DFT results

According to rev-vdW-DF2, 3R-NbS$_2$ (P = 2 GPa) has a calculated band gap of 0.00 eV. As measured, NbS2 (phase not stated) at ambient pressure has a band gap of 0 eV (a metal, no gap).
According to rMS-RPBEl, Ti5Si3Ge2 in Cm (on the lattice of Sn5Si3Ge2) has a calculated band gap of 0.00 eV.